Computed values

crystal  space group  case  observed  method  remark  result
hexagonal cadmium sulfide  -  substitutional Al on the Cd site (AlCd), 1 in 18  -  GGA-PBEsol  doubtful  substitution energy E_sub -0.14 eV
GeRu₂Si(1 0 0)  P2₁  14.3 Å film  -  AM05  doubtful: it includes the strain energy of another functional's geometry  E_surf 2.02 J m⁻²
LaNiSi  I41md  (110) surface, 7.4 Å film  -  GGA-PBE  -  work function 3.40 eV
BaO₉SnSr₂Ti₂  P3m1  neutral antisite Ti on the Sr sublattice (TiSr) (site 1 of 2), 30-atom cell, from the pure elements  -  SCAN  doubtful: it includes the strain energy of another functional's geometry  formation enthalpy 3.19 eV
Al₃As₃GaSb(0 1 0)  Cm  4.1 Å film  -  PBE+D3(BJ)  -  calculated E_g 1.72 eV
I₄S₃Sb₄Se  Pm  -  -  PBE+D3(BJ)  -  avg. distance from Se to its 3 NNs 2.736 angstrom; avg. distance from S to its 3 NNs 2.627 angstrom
YTaO4  P21  (001) surface, 16.1 Å film  bulk YTaO4 (phase not stated): optical gap = 5.0 eV (luminescence excitation spectrum)  GGA-PBE  -  calculated E_g 2.45 eV
Se₄TiZr  P2/m  freestanding sheet, 1 layer  -  PBE+D3(BJ)  -  cleaving energy 0.51 J m⁻²